Calculated properties

1. Sn4Ge5Si5 [R3m, No. 160], under biaxial strain of -2% in the (0001) plane: r²SCAN atomic volume 24 Å³ per atom
2. Ag2ClI [P3m1], +0.5% uniaxial strain along [11-20]: HSE calculated direct gap E_g,dir 1.654 eV
3. sphalerite (zinc(II) sulfide): HISS calculated direct gap E_g,dir 3.930 eV, energy difference ΔE with respect to the P3m1 phase -1.97 meV/atom [measured: band gap 3.6 eV (sphalerite, at Γ)]
4. HfBr2I2 [Cmmm, No. 65]: TASK calculated band gap E_g 2.1 eV